First-principles data

- bare monoclinic HfO2(001), C atom (in C6H15O3Si; bonded to 2 H, O and C; C-O 1.49 Å, C-C 1.50 Å) of reacted Si(OEt)4 (split into C6H15O3Si (on Hf and O) and C2H5O (on Hf)), coverage 0.95 per nm²: r2SCAN on r2SCAN+rVV10 geometries (remark: the surface is metastable, as it has a lower form; other products may be lower) Bader charge on C in the ground state 0.34 e, net Bader charge of the core-ionized carbon atom, core-hole charge included -0.63 e, ΔN_Bader of the adsorbate (core-hole state minus ground state, overestimates charge transfer) 0.16
- O-covered Mo(110) (0.50 ML, threefold sites, 2×1), C atom (in C13H17HfO; bonded to 3 H and C; 3.0 Å above the adsorbate-free surface's top heavy atom) of reacted Hf(MeCp)2Me(OMe) (split into C13H17HfO (on Mo and O) and CH3 (on Mo)), coverage 0.55 per nm²: r2SCAN on r2SCAN+rVV10 geometries (remark: other products may be lower) Bader charge on C in the ground state 0.07 e, net Bader charge of the core-ionized carbon atom, core-hole charge included -1.12 e, ΔN_Bader of the adsorbate (core-hole state minus ground state, overestimates charge transfer) 0.39